1. wet-chemical scission of the organosilicate low-k model compound Si(CH3)(OH)2–OSi(OH)3 at its Si–O bond by HF combined with HCl in aqueous medium, 3 extra explicit H2O, [preassociated etchant] = 1 M, associative mechanism: B3LYP-D4/C-PCM (remark: this method missed its lab check) Gibbs energy rise at 25 °C (between the two points that set ωB97M-V's barrier) 38.7 kJ/mol
2. GaN(10-10), with one NH2 on each top Ga and one H on each top N, etch step *Ga + *NH + HF(g) + H2O(g) → *Ga-F + *NH-H + H2O(g) (HF splitting its H-F bond over Ga and NH, with H2O as the proton's relay), 0.99 nm² cell: HSE06-D3(BJ)//r²SCAN+rVV10 (remark: not checked against measurements; a better way to the gas may need less) desorption energy of the gaseous product 0.86 eV
3. near-interface V_N, Si3N4 on the polar faces of GaN, interface 2 between GaN (N face, (000-1)) and amorphous Si3N4, 2.2 Å into the Si3N4, 3 Si nearest neighbours, E_F at VBM (GaN), with respect to N2 molecules: HISS (remark: one site in one model; not converged with the cell's size; not checked against measurements) formation energy (charge +1) -1.56 eV
4. a-In–Ga–Zn–O with cation ratio In:Ga:Zn = 3:2:1, In atom (bonded to 5 O; to 6 O without the defect; 2.94 Å from the defect) at an O vacancy holding one H (charge -1; as H on metal; the missing O was bonded to 2 In and 2 Ga; nearest metals Ga at 1.6 Å, Ga at 1.7 Å, In at 2.5 Å, In at 2.9 Å and In at 3.5 Å): LAK on r²SCAN geometries (remark: such values missed their lab check, which had only other elements; a learned potential made the glass; metals trap two of the electrons, and in HSE06 such forms are almost never as stable as charge +1; includes a lasting rearrangement of the glass; the sign means little, as η is near 1) quadrupole coupling C_Q of ¹¹⁵In -217 MHz
5. TaBr5 on Si-terminated TaSi2(10-12) with a preadsorbed N(CH3)2 density of 3.9 × 10¹⁴ cm⁻², surface cell area 1.53 nm²: rev-vdW-DF2 (remark: this method missed its lab check on clean surfaces; it may split as it lands; an adsorbed state may be short-lived; it binds differently on the clean surface) change in adsorption energy from the clean surface (positive if weaker) 1.46 eV
6. a-In–Ga–Zn–O with cation ratio In:Ga:Zn = 1:4:1, hydroxyl's H at interstitial H (charge -1; with two electrons trapped on metals): LAK on r²SCAN geometries (remark: such values missed their lab check, which had only other elements; a learned potential made the glass; some sites may ionize in a larger cell; some sites aren't minima in HSE06; most sites include a lasting rearrangement of the glass; most sites are probably less stable than at charge +1) size of the quadrupole coupling C_Q of ²H (mean over the 4 sites where its O is bonded to 1 In and 2 Ga) 0.221 MHz, size of the quadrupole coupling C_Q of ²H (mean over the 4 sites where its O is bonded to 1 In, 1 Ga and 1 Zn) 0.268 MHz
7. the aqueous oxidation of the Si-Si bond of SiF3-Si(SiH3)2GeH3 (a cluster model of SiGe) by peracetic acid, 3 further explicit waters, etchant at 1 mol/L, multistep oxidation: PBE0-D3(BJ)/SMD//B3LYP-D4 (remark: this method missed its lab check) Gibbs energy barrier at 25 °C (largest rise from the reactants or any minimum reached first) 35.2 kJ/mol, log10 of the Eyring rate per bond in s⁻¹ (25 °C, 1 mol/L of etchant) 6.6
8. monoclinic ZrO2 (space group P21/c), Y on Zr's site, charge +1, spin 1, about C1 symmetry, nucleus: Zr with 7 O at 2.09 to 2.17 Å, 2.17 Å from the atom with the most spin: PBEsol on HSE06 geometries (remark: a lower, rearranged state exists; the sign means little, as η is near 1) quadrupole coupling eQVzz/h of ⁹¹Zr 20.0 MHz